Simulation summary

formula	symmetry	method	remark	energy of mixing from SnPtS3Se and SnPtS3Te in the P3m1 structure [meV/atom]
Sn2Pt2S6TeSe	Cm	HSE06+D3(BJ)	doubtful: it includes the strain energy of another functional's geometry	-0.183